First-principles data

Q: What does ωB97X-D3(BJ) give for gaseous MoO2Cl2(py)⁺ (doublet, rearranged, cation of: dichlorodioxo(pyridine)molybdenum)?
A: The minimum Hirshfeld spin population on any O atom is -0.03, the maximum Hirshfeld atomic spin population for O is 0.04, the minimum Hirshfeld spin population on any Cl atom is 0.05 and the maximum Hirshfeld atomic spin population for Cl is 0.11.

Q: What does ωB97X-D3(BJ) give for gaseous MoO2Cl(NEtMe)⁺ (doublet, cation of: chloro(ethylmethylamido)dioxomolybdenum) (remark: the ion is at best metastable)?
A: The minimum Hirshfeld spin population on any O atom is 0.00, the maximum Hirshfeld atomic spin population for O is 0.06, the Cl Hirshfeld spin population is 0.01 and the Hirshfeld spin population of the ethylmethylamido group is 0.93.

Q: What does ωB97X-D3(BJ) give for gaseous SeO2Br2⁺ (doublet, cation of: dibromodioxoselenium) (remark: the ion is at best metastable)?
A: The minimum Hirshfeld spin population on any O atom is 0.00, the maximum Hirshfeld atomic spin population for O is 0.82, the minimum Hirshfeld spin population on any Br atom is 0.00 and the maximum Hirshfeld atomic spin population for Br is 0.16.